{"formula": "amorphous InGaZnO4 of low density (5.53 g/cm³)", "case": "O atom (bonded to 1 In, 2 Ga and 1 Zn; 3.48 Å from the defect) at an O vacancy holding two H (charge 0; as two H on metals; the missing O was bonded to 2 In and 1 Zn; nearest metals In at 2.0 Å, Zn at 2.1 Å, In at 2.1 Å, Zn at 3.6 Å and Zn at 3.6 Å)", "xc": "HSE06 on r2SCAN geometries", "remark": "such values missed their lab check; a learned potential made the glass", "oxygen-17 quadrupolar coupling C_Q [MHz]": -1.49}